First-principles data

GeO2 (Pnma) by HSE06 => ΔH_f -1.66 eV/atom; vs observed: GeO2 (phase not stated): formation enthalpy -580 kJ/mol, or -2.004 eV/atom (298 K)
ScTcO4 (I41md) by r²SCAN (remark: not an altermagnet) => spin polarisation of the current along its most favourable direction 0.00 %, max. AM spin splitting 0.00 eV, average altermagnetic spin splitting 0.000 eV
Y2CuO4 (I4/mmm) by r2SCAN linear response (remark: above the gap, and may be far too high) => spin-wave bandwidth (linear response) 553 meV
orthorhombic RhVS4 (C2221, no. 20) by r2SCAN+rVV10 => V/N 17.9 Å³/atom
trigonal Ti2Mn2CoSn (P-3m1, no. 164) by r²SCAN => bulk elastic modulus 107 GPa
Ti4Mn5NiSi2 (Amm2) by r²SCAN => net magnetic moment μ 0.40 μB/atom
tetragonal Pb2ZrTiO6 (I4mm, no. 107), (001) slab by r²SCAN => surface energy per unit area 0.75 J/m^2
orthorhombic NaTaWN4 (Pmn21, no. 31) by r²SCAN => ΔH_f -0.79 eV/atom